compound	symmetry	theory	remark	magnetic moment [μB/atom]
CsTi3Bi5	P6/mmm	revTPSS	-	0.0
LuCoC2	Amm2, No. 38	vdW-DF2	-	0.0
Cr7C3	Pnma	HSEsol	-	0.4
SrMn2As2	P-3m1, No. 164	r2SCANh	in its own antiferromagnetic order	0.0
chromium(III) sulfate	R-3, No. 148	PBEsol	in its own antiferromagnetic order	0.0
LuCo3	R-3m, No. 166	PBE	-	0.9
GdPd	Cmcm	HSE06+D3	-	3.7
Ba2NiWO6	Fm-3m	optB86b-vdW	in its own antiferromagnetic order	0.0